First-principles data

Q: What does one-shot HSE06 on r²SCAN+rVV10 orbitals and geometries give for an isolated slab with 5 metal-atom layers built from bulk P42/nmc HfO2 in the (101) orientation (3.6 × 3.6 × 5.2 Å cell setting, surface peroxide formed by adding 4 O per face per 45 Å² cell) (remark: not checked against measurements)?
A: The parent-crystal ΔE vs. bulk monoclinic (P21/c) is 155.5 meV per cation.

Task: estimate the LDA on r²SCAN+rVV10 geometries result for an isolated slab with 4 metal-atom layers built from bulk P42/nmc Hf0.5Zr0.5O2 in the (001) orientation (2 H2O adsorbed on each side of the slab per 26 Å² cell, Hf and Zr on alternating planes, indexed to a 3.6 × 3.6 × 5.2 Å bulk cell) (remark: not checked against measurements).
Answer: parent-crystal ΔE vs. bulk monoclinic (P21/c) 84.5 meV per cation

Q: What does r²SCAN on r²SCAN+rVV10 geometries give for a (111)-cut slab of cubic ZrO2 (P-43m) with 8 cationic layers and vacuum on both sides (no adsorbates, symmetry imposed) (remark: not checked against measurements)?
A: The parent-crystal ΔE vs. bulk monoclinic (P21/c) is 112.2 meV per cation.